According to DFT (PBEsol), Fe3IrPt3Ni (P2/m, No. 10) has an avg. NN distance at the Ir site (12 neighbors) of 2.697 Å.